DFT-r2SCAN gives Cr4Al3 in I4/mmm a worst-axis resistivity scaling figure of merit ρ0 × λ of 80.5 ×10⁻¹⁶ Ω m². r²SCAN+rVV10 gives orthorhombic magnesium gallium bromide (MgGaBr₃) in Pnma an energy separation between the two highest valence bands of 0.00 eV. r²SCAN with spin–orbit coupling gives orthorhombic Li₂CrO₄·2H₂O in P2₁2₁2₁ a VB spin splitting of 8 meV and a conduction-electron spin splitting of 1 meV. DFT-r2SCAN gives antifluorite dilithium telluride in Fm3̄m a shear modulus of 19.9 GPa, a Young modulus of 47.9 GPa, a Poisson's ratio of 0.20, a density ρ of 3.40 g/cm3, a K of 26.8 GPa and a universal elastic anisotropy index of 0.12. Experiment gives it a density of 3.39 g/cm³ (fluorite, X-ray). DFT-r2SCAN gives rhombohedral intermetallic CrRh₂Pd in R3̄m a spectral reflectance R(λ) at 450 nm of 69 %, a spectral reflectance R(λ) at 550 nm of 69 %, a spectral reflectance R(λ) at 633 nm of 71 % and a spectral reflectance R(λ) at 650 nm of 72 %. DFT-r2SCAN predicts that monoclinic intermetallic MgHf₂Zr₂ in C2/c has an interband contribution to ε2 at 0.5 eV of 86, an interband contribution to ε2 at 0.75 eV of 62, an interband contribution to ε2 at 1 eV of 43, an interband contribution to ε2 at 1.25 eV of 31, an interband contribution to ε2 at 1.5 eV of 27 and an interband contribution to ε2 at 2 eV of 24. r²SCAN shifted to the HSE06 gap gives Li2AlO(BO3) in P21/c a direct absorption edge (α = 1 μm⁻¹) of 7.50 eV, a calculated optical absorption onset relative to Eg of 0.65 eV, a direct absorption edge (α = 10 μm⁻¹) of 8.35 eV, a direct optical absorption coefficient α at λ = 589 nm of 0.00 per μm and a maximum theoretical PV efficiency for a 0.5-micrometer-thick absorber (direct absorption only) of 0.0 %. DFT-r2SCAN predicts that triclinic intermetallic Ba₁₃In₂ in P1̄ has a Fermi-level DOS projected onto Ba 5d orbitals (per eV per Ba atom) of 0.68, a Fermi-level DOS projected onto In 5s orbitals (per eV per In atom) of 0.013 and a Fermi-level DOS projected onto In 5p orbitals (per eV per In atom) of 0.60.